Calculated properties

Within HSE06 on r²SCAN geometries, an O atom (bonded to 3 Ga at 1.86 to 2.02 Å) in Ga2O3 (amorphous) (defect-free, quenched sample 8) (remark: such values missed their lab check; a learned potential made the glass) is found to have a ¹⁷O quadrupolar coupling constant C_Q of 5.10 MHz.
the reaction IrCp(CO)2(g) → Ir(s) + 5/2 C2H2(g) + 2 CO(g) was studied in ωB97M-V with measured sublimation enthalpies (remark: this method missed its lab check), where its heat of reaction at 298 K (ΔH) equals 5.47 eV.
Within RPBE ΔSCF on r²SCAN+rVV10 geometries, a C atom (in C2H6N; bonded to 3 H and N; one of 2 alike) of the adsorbed product of the step SiMe3(NMe2) → SiMe3* + NMe2* on clean (110) surface of copper (coverage 0.93 per nm²) (remark: not checked against measurements; the product may have lower forms) is found to have a core-level C 1s binding-energy shift (relative to C bonded to 3 H and N in gaseous SiMe3(NMe2), after adding the adsorbate-free surface's work function) of -1.91 eV.
Within rev-vdW-DF2 on r²SCAN+rVV10 geometries, the reaction Si-OH + H2S → Si-SH + H2O of one molecule with one Si-OH bond in amorphous SiO2 with one OH group per six Si atoms (Si36O75H6 model) (at one 1.61 Å bond picked as typical, with the attacked Si bonded to 4 O, and the leaving O to 1 H and 1 Si at an angle of 117° to the bond) (remark: the same calculation in r2SCAN+rVV10 missed its lab check on reaction energies; the glass is a bond-switching model) is found to have a final-state energy relative to the free reactant molecule and pristine glass (by-product in the gas phase, negative if exoergic) of 0.53 eV.